DFT results

La2ReO5 (P4/n); DFT-PBE; hole mass (harmonic mean over directions) 2.109 m_e
monoclinic Bi2AuAgK4 (C2/m); DFT-PBEsol; hole mass (harmonic mean over directions) 1.161 m_e
sphalerite (zinc monosulfide), under biaxial strain of -2.4% in the (001) plane; DFT (LDA); hole mass (harmonic mean over directions) 0.348 m_e; energy relative to the unstrained cell 7.031 meV/atom; mean in-plane stress, positive in tension -2.599 GPa [experiment: unstrained ZnS (zincblende, F-43m): hole mass 0.59 m_e (300 K)]
Cd2ZnSe3 (Imm2); DFT-r2SCAN; hole mass (harmonic mean over directions) 0.248 m_e
K2NiF4-type distrontium stannate (I4/mmm), (001)-plane biaxial strain: +1%, cell clamped out of plane; PBEsol+D3; hole mass (harmonic mean over directions) 1.335 m_e
tetragonal SnZrBa2O6 (P4/mmm), under uniaxial strain of +1% in the [100] direction, other dimensions fixed; DFT-PBEsol (remark: doubtful); hole mass (harmonic mean over directions) 1.326 m_e
Ba2HfPbO6 (P4/mmm); DFT-PBE (remark: doubtful: the gap is so narrow that the bands may be inverted); hole mass (harmonic mean over directions) 1.662 m_e
thortveitite-type scandium pyrosilicate, under biaxial strain of +2% in the (001) plane; DFT (LDA); hole mass (harmonic mean over directions) 1.978 m_e
rhombohedral BiRbO2 (R-3m); mBJ; hole mass (harmonic mean over directions) 2.148 m_e
Hf3ZrSe8 (Pmm2); revPBE (remark: doubtful: the gap is so narrow that the bands may be inverted); hole mass (harmonic mean over directions) 0.266 m_e
monoclinic GaInO3 (Cm), under uniaxial strain of +1.5% in the [010] direction, other dimensions fixed; DFT-PBEsol (remark: doubtful); hole mass (harmonic mean over directions) 3.663 m_e
rhombohedral InScAl2N4 (R3m); DFT-PBE; hole mass (harmonic mean over directions) 0.695 m_e
BeIn2P2S (P-6m2); DFT-r2SCAN; hole mass (harmonic mean over directions) 0.369 m_e
orthorhombic Ga4P3As (Amm2), P = 6 GPa; DFT-PBE; hole mass (harmonic mean over directions) 0.194 m_e
SiGe (P3m1); DFT (LDA) (remark: doubtful: the gap is so narrow that the bands may be inverted); hole mass (harmonic mean over directions) 0.141 m_e
beta-BiI (C2/m); rev-vdW-DF2; hole mass (harmonic mean over directions) 0.512 m_e
tetragonal hafnium germanate (HfGeO4) (P4/nbm); SCAN (remark: doubtful); hole mass (harmonic mean over directions) 3.040 m_e
trigonal titanium(IV) oxide (TiO2) (P3_221), (0001)-plane biaxial strain: +2.4%, cell clamped out of plane; DFT-PBE (remark: doubtful); hole mass (harmonic mean over directions) 1.723 m_e; energy relative to the unstrained cell 11.41 meV/atom [experiment: unstrained TiO2 (anatase, I41/amd): hole mass 0.8 m_e (298 K)]
monoclinic hafnium(IV) oxide (HfO2) (C2/m); DFT-r2SCAN (remark: doubtful); hole mass (harmonic mean over directions) 4.343 m_e
monoclinic dithallium carbonate (Tl2CO3) (C2/m); DFT-PBEsol; hole mass (harmonic mean over directions) 2.101 m_e
tetragonal zirconium titanate (ZrTiO4) (I4_1/amd); DFT-PBE; hole mass (harmonic mean over directions) 3.211 m_e
monoclinic AlGaYN3 (Cm); DFT (LDA); hole mass (harmonic mean over directions) 1.229 m_e
hexagonal AlGaIn2O6 (P-6m2); DFT (LDA); hole mass (harmonic mean over directions) 1.835 m_e
tetragonal HfPbO2S (P4/mmm), P = 6 GPa; optB86b-vdW (remark: doubtful); hole mass (harmonic mean over directions) 0.282 m_e
rhombohedral Fe2BiInO6 (R3); DFT-PBE (remark: doubtful); hole mass (harmonic mean over directions) 1.674 m_e
orthorhombic NbPb2AlO6 (Amm2), Amm2 site ordering, fraction of unlike pairs = 67%; DFT-r2SCAN; hole mass (harmonic mean over directions) 0.566 m_e; energy relative to the Pmm2 order 18.69 meV/atom
orthorhombic GeSi3O8 (Cmmm); DFT-PBEsol; hole mass (harmonic mean over directions) 1.240 m_e
tetragonal TaAlCa2O6 (P4/mmm); rev-vdW-DF2; hole mass (harmonic mean over directions) 1.237 m_e
monoclinic Al5GaP6 (Cm), under biaxial strain of +1% in the (100) plane; GLLB-SC; hole mass (harmonic mean over directions) 0.418 m_e
trigonal Zn5CdS6 (P3m1), P = 0.5 GPa; DFT-PBEsol; hole mass (harmonic mean over directions) 0.542 m_e
monoclinic Zn4Te3S (Cm), uniaxially strained by +1% along [010]; DFT-PBEsol; hole mass (harmonic mean over directions) 0.239 m_e; energy relative to the unstrained cell 0.486 meV/atom; uniaxial stress, positive in tension 0.666 GPa
Zn2TiSnO6 (R3), +0.5% uniaxial strain along [0001]; DFT-PBEsol (remark: doubtful); hole mass (harmonic mean over directions) 2.639 m_e